DFT results

rhombohedral BeFeO₄Si (R3̄, #148) by r2SCAN+U, Reuss's bound at 300 K => bulk modulus at 300 K (Reuss average, r2SCAN+U) 121.7 GPa